Formula, Case, Method, Remark, "IR band strength lost per cell, taken as that of one line with the same peak amplitude [km/mol]"
α-cristobalite SiO2(101) surface with 4.9 single silanol groups per nm², "loss peak (mostly the O-H stretch of OH bonded to Si) in the infrared difference spectrum (after less before, reacting groups only, field normal to the surface, 20 cm-1 line width) of the step O-H* + RuCp2 → O-Ru(C5H5)* + CpH, 1.6 nm² cell", r2SCAN+rVV10, not checked against measurements; the product may have lower forms, 7.6
hydroxylated m-HfO2(-111) with 2.3 terminal and 2.3 bridging OH groups per nm², "loss peak (mostly the O-H stretch of OH bonded to Hf) in the infrared difference spectrum (after less before, reacting groups only, field normal to the surface, 20 cm-1 line width) of the step O-H* + SiMe2(NMe2)2 → O-SiMe2(NMe2)* + HNMe2, 1.3 nm² cell", r2SCAN+rVV10, not checked against measurements; the product may have lower forms, 13